First-principles data

* MoOCl4 adsorbed on α-cristobalite SiO2(101) with 4.9 single silanols per nm², coverage 0.61 per nm², intact: rev-vdW-DF2//r2SCAN+rVV10 (remark: the same calculation in r2SCAN+rVV10 missed its lab check) adsorption energy, negative when adsorption is favourable -0.76 eV